First-principles data

Calculations on the (123) surface of Ag2MgGeO4 [I-4] with r²SCAN (remark: may be polar) yield a γ_surf of 1.05 J m⁻².